First-principles data

With PBEsol on HSE06 geometries, we obtain for C substituting for O neighboring Ti substituting for Zr in monoclinic zirconia (space group P2₁/c) (charge +1, spin 1/2, on the O site with 3 Zr at a mean 2.09 Å, about C1 symmetry, nucleus: O with 1 C at 1.37 Å, 1 Ti at 2.06 Å and 2 Zr at 2.38 to 2.61 Å, 1.37 Å from the atom with the most spin) (remark: this charge is never the stable one) a Fermi contact hyperfine coupling a_iso of ¹⁷O of -7.03 MHz, an electron–nuclear dipolar coupling constant T for ¹⁷O (A∥ = A_iso + 2T) of -19.0 MHz, a quadrupolar coupling constant χ of oxygen-17 of -6.07 MHz and a N↑ − N↓ in the atom's Voronoi cell of 0.120 electrons.
With HSE06, we obtain for Ta substituting for Hf neighboring H at an interstitial site in HfO₂ (hafnium oxide) (space group Pca2₁) (charge -1, spin 1/2, about C1 symmetry, nucleus: O with 3 Hf at 2.05 to 2.14 Å and 1 Ta at 2.73 Å, 2.73 Å from the atom with the most spin) (remark: the electron may be partly the host's own) a Fermi contact hyperfine coupling a_iso of ¹⁷O of -9.86 MHz, an electron–nuclear dipolar coupling constant T for ¹⁷O (A∥ = A_iso + 2T) of -0.94 MHz, a quadrupolar coupling constant χ of oxygen-17 of -1.12 MHz, a ηQ of 0.80, a N↑ − N↓ in the atom's Voronoi cell of 0.012 electrons and a net s-electron spin within the atom's projector augmented-wave sphere of 0.001 electrons.
Calculations on Y substituting for Al neighboring Y substituting for Al in α-alumina (charge -1, spin 1/2, about C1 symmetry, nucleus: O with 4 Al at 1.91 to 2.06 Å, 3.05 Å from the atom with the most spin) with DD-PBE0 on HSE06 geometries yield a Fermi contact hyperfine coupling a_iso of ¹⁷O of -21.3 MHz, an electron–nuclear dipolar coupling constant T for ¹⁷O (A∥ = A_iso + 2T) of -0.84 MHz, a quadrupolar coupling constant χ of oxygen-17 of 1.51 MHz and a N↑ − N↓ in the atom's Voronoi cell of 0.020 electrons.